First-principles data

An ordered monolayer of the phosphonic acid C8H19O3P (R-PO(OH)2 → RPO3H* + ½ H2, R = octyl) on adsorbate-free Cu(111) surface (4.55 molecules/nm², 1 per cell) was studied in rev-vdW-DF2 (remark: this kind of calculation missed its lab check; such tilts were far too large), where its tilt of the tails from the surface normal equals 22 degrees.
Within rev-vdW-DF2, an ordered monolayer of the sulfonic acid C12H26O3S (R-SO3H → RSO3* + ½ H2, R = dodecyl) on adsorbate-free Mo(110) surface (3.58 molecules/nm², 1 per cell) (remark: this kind of calculation missed its lab check; such tilts were far too large) is found to have a tilt of the tails from the surface normal of 52 degrees.
An ordered monolayer of the alcohol C18H38O (R-OH → RO* + ½ H2, R = octadecyl) on bare Ru(0001) (3.97 molecules per nm², 1 per cell) was studied in rev-vdW-DF2 (remark: this kind of calculation missed its lab check; such tilts were far too large), where its tilt of the tails from the surface normal equals 46 degrees.
An ordered monolayer of the sulfonic acid C8H18O3S (R-SO3H → RSO3* + ½ H2, R = octyl) on adsorbate-free Co(0001) surface (4.76 molecules/nm², 1 per cell) was studied in rev-vdW-DF2 (remark: this kind of calculation missed its lab check; such tilts were far too large), where its tilt of the tails from the surface normal equals 35 degrees.
An ordered monolayer of the carboxylic acid C7H6O2 (R-COOH → RCOO* + ½ H2, R = phenyl) on adsorbate-free W(110) surface (3.54 molecules/nm², 1 per cell) was studied in rev-vdW-DF2 (remark: this kind of calculation missed its lab check; such tilts were far too large; a carboxylate has bent over, and binds through its carbon too), where its tilt of the tails from the surface normal equals 33 degrees.
Within rev-vdW-DF2, an ordered monolayer of the phosphonic acid C12H27O3P (R-PO(OH)2 → RPO3H* + H*, R = dodecyl, H* on a surface anion) on TiO2 (anatase, (101) surface, no adsorbates) (2.58 molecules/nm², 1 per cell) (remark: this kind of calculation missed its lab check; such tilts were far too large) is found to have a tilt of the tails from the surface normal of 64 degrees.
Within rev-vdW-DF2, an ordered monolayer of the alcohol C12H26O (R-OH → RO* + H*, R = dodecyl, H* on a surface anion) on bare Cu2O(111) (3.23 molecules per nm², 1 per cell) (remark: this kind of calculation missed its lab check; such tilts were far too large; a non-stoichiometric surface may be more stable; protons moved, so the layer isn't quite the equation's product; includes a rearrangement of the surface) is found to have a tilt of the tails from the surface normal of 52 degrees.